According to GGA-PBEsol, diffusion of the pair of substitutional Ru and a vacancy on Ni sites along the Σ5 (310)[001] symmetric tilt grain boundary in CsCl-type NiAl (remark: not checked against measurements) has a segregation energy referenced to the identical defect in bulk NiAl (negative values favor segregation) of -0.35 eV.
At the GGA-PBEsol level, diffusion of the Ni self-interstitial along the coincidence interface of NiAl(110) with O-terminated α-quartz SiO2(0001) (15:8 supercell match, relative rotation 30°, with the strain (2.9% and 0.8%) applied to SiO2) (remark: the same calculation in r2SCAN missed its lab check; an idealized interface; metastable, as the host can rebuild around the defect) shows a segregation energy referenced to the identical defect in bulk NiAl (negative values favor segregation) of -3.58 eV.
At the GGA-PBEsol level, diffusion of the Al vacancy along the coincidence interface of NiAl(110) with N-terminated wurtzite AlN(000-1) (8:11 supercell match, relative rotation 12.4°, with the strain (3.7% and -2.7%) applied to AlN) (remark: the same calculation in r2SCAN missed its lab check; an idealized interface) shows a segregation energy referenced to the identical defect in bulk NiAl (negative values favor segregation) of -1.40 eV.